DFT results

* TiCu2 (Fd-3m), V substituting for Ti, 1 in 8: DFT (PBEsol) substitution energy 0.47 eV
* orthorhombic IrGaGe₂ (#63): DFT (PBEsol) density of states within about 0.2 eV of the Fermi level 0.216 states/eV per atom
* triclinic In₄Sn₃O₁₂ (#1): DFT (PBEsol) energy of formation -1.70 eV/atom
* MAX-phase V₂GaC, vanadium-site Au, 1 in 16: DFT (PBEsol) substitution energy 3.71 eV
* trigonal GaAlSeS (#164): HSE06+D3 lattice constant a 3.654 Å, lattice constant c 16.19 Å, density 3.686 g/cm³, mean distance to the nearest neighbour 2.383 Å
* ZrSiO4 (I41/amd), Ga substituting for Si, 1 in 6: r2SCAN+rVV10 net spin moment of the cell 0.912 μB, largest spin moment on one atom 0.094 μB
* perovskite-type cadmium metagermanate (001) surface, 10.5 Å film: r2SCAN+D3(BJ)-ATM surface energy 1.24 J/m2
* tetragonal PrBi₂O₄Br (#123), neutral O self-interstitial, 32-atom cell, from the pure elements: r2SCAN meta-GGA defect formation energy 1.61 eV